First-principles data

Q: What does r2SCAN+rVV10//rev-vdW-DF2 give for the fragmentation of adsorbed CH3OH into CH3 and OH adspecies on Si-terminated NiSi2(111) (remark: not checked against measurements)?
A: The reaction energy (each species adsorbed separately) is -2.33 eV.

Q: What does rev-vdW-DF2 give for the elementary step CH3CHCH* + * → CH3CCH* + H* on W(110) (remark: not checked against measurements)?
A: The reaction energy (each species adsorbed separately) is -1.36 eV.

Q: What does rev-vdW-DF2 give for the elementary step CH3CH2CH2* + * → CH3CH2CH* + H* on Ir(211) (remark: not checked against measurements)?
A: The reaction energy (each species adsorbed separately) is -0.51 eV.

Q: What does r2SCAN+rVV10//rev-vdW-DF2 give for the elementary step CH2NH2* + * → CHNH2* + H* on Ru(10-15) (remark: not checked against measurements)?
A: The reaction energy (each species adsorbed separately) is -0.06 eV.